r2SCAN on r2SCAN+rVV10 geometries predicts that a surface Hf atom (bonded to 6 O, and to O of the adsorbate; 3.7 Å below the adsorbate-free surface's top heavy atom) beside reacted HCHO (turned into CH3O2 (with OH from the slab, on Hf)) on amorphous HfO2 with 6.7 OH per nm² (coverage 0.84 per nm²) (remark: one small patch, and a learned potential made the glass; other products may be lower) has a ground-state Bader charge of Hf of 2.67 e and a Hf Bader charge (core-hole state, incl. hole charge) of 2.78 e.